* dinickel phosphide in No. 225, (111) facet, non-spin-polarized: PBE surface energy per unit area 1.11 J/m²
* RuAsTe in No. 14, (100) facet: r²SCAN+rVV10 surface energy per unit area 1.11 J/m²
* LiY2Rh3 in No. 166, (0001) facet: r2SCAN (remark: perhaps lowered by a distortion) surface energy per unit area 1.49 J/m²
* Na2Ba2Ta3O10 in No. 139, (001) facet: r2SCAN surface energy per unit area 0.68 J/m²